DFT (PBE) gives a 2D sheet of WSeTe (lattice fixed to that of TiSeTe) a ⟨d_NN⟩ of 2.644 Å, a vertical distance between the top and bottom atoms of 3.510 Å and a mean bond length between the W site and its 6 nearest neighbours of 2.685 Å.
DFT (r2SCAN) gives Sc2In2GaN5 in Cm, #8 (sheared by +3% between the [100] and [010] axes) a ⟨d_NN⟩ of 2.185 Å, a min. Sc–1NN distance of 2.182 Å and a first-shell Sc bond distance (max.) of 2.346 Å.
DFT (PBE) predicts that ZrMo3Fe3Ge6 in Cmm2, #35 (sheared by +2.4% between the [010] and [100] axes) (remark: not the ground state) has a ⟨d_NN⟩ of 2.605 Å, a min. Ge–1NN distance of 2.549 Å and a first-shell Ge bond distance (max.) of 2.892 Å.
DFT (PBE) predicts that a 2D sheet of NbWS4 (biaxially strained in plane by +2%) has a ⟨d_NN⟩ of 2.444 Å, a vertical distance between the top and bottom atoms of 3.096 Å, a min. Nb–1NN distance of 2.475 Å and a first-shell Nb bond distance (max.) of 2.508 Å.
DFT (PBE) gives ZrTi3O8 in C222 (+1.5% uniaxial strain along [010], other dimensions held) a ⟨d_NN⟩ of 1.961 Å, a min. Ti–1NN distance of 1.931 Å and a first-shell Ti bond distance (max.) of 2.105 Å.
DFT (PBE) gives ScAlN2 in P3m1 (on the lattice of InAlN2) a ⟨d_NN⟩ of 1.998 Å and a mean bond length between the Sc site and its 4 nearest neighbours of 2.105 Å.
PBE+D3(BJ) gives BiTaS2Se2 in Cm, #8 (under uniaxial strain of +3% in the [010] direction, other dimensions fixed) a ⟨d_NN⟩ of 2.549 Å, a min. S–1NN distance of 2.310 Å and a first-shell S bond distance (max.) of 2.811 Å.
DFT (PBE) gives NiCoAl in F-43m, #216 (-2.25% biaxial strain in (001), no Poisson relaxation) a ⟨d_NN⟩ of 2.342 Å, a min. Ni–1NN distance of 2.342 Å and a first-shell Ni bond distance (max.) of 2.342 Å.
DFT (PBEsol) gives Pt2Si in I4/mmm, #139 (under uniaxial strain of +3.6% in the [100] direction, other dimensions fixed) a ⟨d_NN⟩ of 2.470 Å, a min. Pt–1NN distance of 2.470 Å and a first-shell Pt bond distance (max.) of 2.993 Å.
DFT (PBE) predicts that ZrN in P63/mmc (-1.5% biaxial strain in the (0001) plane, other dimensions held) has a ⟨d_NN⟩ of 2.277 Å, a min. N–1NN distance of 2.277 Å and a first-shell N bond distance (max.) of 2.277 Å.
DFT (LDA) predicts that MnBi in P63/mmc (-2.25% biaxial strain in the (11-20) plane, other dimensions held) has a ⟨d_NN⟩ of 2.700 Å, a min. Mn–1NN distance of 2.689 Å and a first-shell Mn bond distance (max.) of 2.719 Å.
DFT (r2SCAN) predicts that LaYAl2O6 in R32, #155 (under uniaxial strain of +3.6% in the [11-20] direction, other dimensions fixed) has a ⟨d_NN⟩ of 2.001 Å.
DFT (PBEsol) predicts that Mo2Ni3Ag3 in Pm, #6 (sheared by +4.5% between the [010] and [100] axes) has a ⟨d_NN⟩ of 2.511 Å, a min. Ag–1NN distance of 2.576 Å and a first-shell Ag bond distance (max.) of 2.931 Å.
DFT (PBEsol) predicts that zinc-blende GaP in F-43m, #216 (sheared by +3% between the [110] and [001] axes) has a ⟨d_NN⟩ of 2.339 Å, a min. Ga–1NN distance of 2.339 Å and a first-shell Ga bond distance (max.) of 2.369 Å.
DFT (PBE) predicts that TlBr in Fm-3m, #225 (lattice fixed to that of TlI) has a ⟨d_NN⟩ of 3.555 Å and a mean bond length between the Br site and its 6 nearest neighbours of 3.555 Å.
DFT (PBEsol) gives ordered CdS0.5Te0.5 in P3m1, #156 (under uniaxial strain of +1% in the [11-20] direction, other dimensions fixed) a ⟨d_NN⟩ of 2.630 Å, a min. Cd–1NN distance of 2.523 Å and a first-shell Cd bond distance (max.) of 2.833 Å.